[transition-state theory on r²SCAN-D4//PBE0-D3(BJ)] gas-phase reaction ZnI2 + HF → ZnFI + HI (remark: not checked against measurements; the saddle lies below the separated products; the barrier from the reactants' complex may be much higher): decadic logarithm of the rate per molecule (s⁻¹) at T = 200 °C with 100 Pa of the co-reactant = -1.1, decadic logarithm of the rate per molecule (s⁻¹) at T = 300 °C with 100 Pa of the co-reactant = -0.1, decadic logarithm of the rate per molecule (s⁻¹) at T = 400 °C with 100 Pa of the co-reactant = 0.6
[transition-state theory on ωB97M-V//PBE0-D3(BJ)] gas-phase reaction IrCp(C2H4)2 + NH3 → Ir(NH2)(C2H4)2 + CpH (remark: not checked against measurements; the saddle lies below the separated products; the barrier from the reactants' complex may be much higher): decadic logarithm of the rate per molecule (s⁻¹) at T = 200 °C with 100 Pa of the co-reactant = -17.1, decadic logarithm of the rate per molecule (s⁻¹) at T = 300 °C with 100 Pa of the co-reactant = -13.8, decadic logarithm of the rate per molecule (s⁻¹) at T = 400 °C with 100 Pa of the co-reactant = -11.5